{"formula": "BaMgNa2", "sg": "Fm-3m", "case": "same cell size and shape as BaCa2Mg", "xc": "DFT (r2SCAN)", "DOS near EF (about ±0.2 eV) [states/eV per atom]": 1.008, "average Fermi velocity [10⁵ m/s]": 3.654, "isotropically averaged Drude plasma energy [eV]": 3.518, "bulk resistivity × MFP, directional mean [10⁻¹⁶ Ω m²]": 20.27}
{"formula": "TiV5Al2C4", "sg": "P3m1", "xc": "hybrid DFT (HSE06)", "DOS near EF (about ±0.4 eV) [states/eV per atom]": 0.312}
{"formula": "FrHgNaS2", "sg": "I-4m2", "xc": "PET-MAD-S 1.6+D3(BJ) (machine-learned potential)", "formation energy from the elements [eV per atom]": -1.01}
{"formula": "AlB3NSb3", "sg": "R3m", "xc": "rSCAN", "remark": "doubtful: it includes the strain energy of another functional's geometry", "formation energy from the elements [eV per atom]": 0.64}
{"formula": "AlGa2P2Sb", "sg": "Cm", "xc": "DFT-LDA", "G_VRH [GPa]": 45.57, "polycrystalline Young's modulus (Hill) [GPa]": 114.0, "isotropic Poisson ratio (VRH)": 0.250, "HV (empirical estimate) [GPa]": 6.880, "vL (polycrystal) [km s⁻¹]": 5.603}
{"formula": "AlCu2InS3Se", "sg": "P1", "xc": "DFT (PBEsol)", "remark": "doubtful", "static k value": 11.4}
{"formula": "Pb3SSnTe3", "sg": "R3m", "case": "uniaxial [0001] strain of +2%", "xc": "PET-OMAD-S (machine-learned potential)", "lowest ω_opt(Γ) (< 0 if imaginary) [cm^-1]": 35.83}
{"formula": "CaY2Pt3", "sg": "P4/mmm", "xc": "DFT (r2SCAN)", "resistivity ρ at 300 K [micro-ohm cm]": 8.4}
{"formula": "B7NP6", "sg": "I-4m2", "case": "uniaxial [001] strain of -2.4%", "xc": "DFT (PBEsol)", "mean atomic volume [A^3/atom]": 10.6}
{"formula": "Tl2WO4", "sg": "I-42m", "xc": "DFT (r2SCAN)", "mh* (harmonic average over directions) [m0]": 0.901}
{"formula": "SSn2Te3", "sg": "Cm", "xc": "DFT-LDA", "remark": "doubtful: it relaxed to a cell whose proportions differ from the given one's by over 8%", "DOS near EF (about ±0.2 eV) [states/eV per atom]": 0.446}
{"formula": "NiAs-type IrSn", "case": "+0.5% equibiaxial strain in (11-20)", "xc": "SOGGA", "lowest ω_opt(Γ) (< 0 if imaginary) [cm^-1]": 108.0}
{"formula": "Ga2InPd2Sc", "sg": "P-3m1", "xc": "DFT (r2SCAN)", "density [g cm⁻³]": 8.211, "nearest-neighbor distance averaged over all atoms [Å]": 2.679, "unit cell dimension a [Å]": 4.416, "length of lattice vector c [Å]": 6.132, "avg. NN distance at the In site (14 neighbors) [Å]": 3.027}
{"formula": "Ca2ClN2", "sg": "C2/c", "xc": "PET-OMAD-S (machine-learned potential)", "formation energy from the elements [eV per atom]": -1.33}
{"formula": "Ga2Al2PN3", "sg": "Pmm2", "xc": "PET-MAD-S 1.6 (machine-learned potential)", "G_VRH [GPa]": 90.45, "polycrystalline Young's modulus (Hill) [GPa]": 227.7, "isotropic Poisson ratio (VRH)": 0.259, "HV (empirical estimate) [GPa]": 13.66, "vL (polycrystal) [km s⁻¹]": 8.009, "polycrystalline shear wave velocity [km s⁻¹]": 4.570}
{"formula": "MnNi2Pt", "sg": "P4/mmm", "xc": "MACE-MPA-0 (machine-learned potential)", "mean atomic volume [A^3/atom]": 12.9}